Computed values

r2SCAN predicts that an O atom (bonded to 1 Ga and 3 Zn; 3.88 Å from the defect) at an O vacancy holding one H (charge +1; as H on metal; the missing O was bonded to 1 In, 1 Ga and 2 Zn; nearest metals Ga at 1.9 Å, Zn at 2.0 Å, In at 2.1 Å, Zn at 2.6 Å and Ga at 3.5 Å) in amorphous InGaZnO4 (cooled at 270 K/ps) (remark: such values missed their lab check; a learned potential made the glass; the sign means little, as η is near 1) has a NQCC C_Q for ¹⁷O of 2.76 MHz and an asymmetry parameter η of the electric field gradient tensor of 0.96.